DFT results

Q: What does r2SCAN+D3(BJ) give for 4H-SnS$_2$?
A: The median energy of the optical transitions is 5.867 eV.

Q: What does PET-OMat-S+D3(BJ) (machine-learned potential) give for Bi$_2$SbTe$_3$ in P$\bar{3}$m1?
A: The bulk modulus is 36 GPa.

Task: estimate the r2SCAN result for W$_2$Mo$_2$P$_5$As$_3$ in Cm (at a pressure of 3 GPa).
Answer: longest distance from As to its first shell of neighbours 2.596 Å and change in volume -1.642 %

Task: estimate the HSE06 result for NbRu$_5$CoAl$_5$ in I$\bar{4}$m2 (at a pressure of 12 GPa).
Answer: density of states within about 0.4 eV of the Fermi level 0.312 states/eV per atom

Q: What does WC give for LiBa$_4$Ta$_3$O$_{12}$ in Im$\bar{3}$m (remark: doubtful: it includes the strain energy of another functional's geometry)?
A: The formation energy is -3.2 eV/atom.

Task: estimate the MACE-MPA-0 (machine-learned potential) result for MgMo$_5$Te$_8$ in F$\bar{4}$3m.
Answer: formation energy 0.1 eV/atom

Q: What does r2SCAN give for NiTi in P31m (-1% strain applied along the [0001] axis)?
A: The spin polarisation near the Fermi level is 22.19 % and the largest spin moment on one atom is 0.375 μB.

Task: estimate the PET-OMAD-S (machine-learned potential) result for Al4Si2SeS in P1.
Answer: volume 22 Å³/atom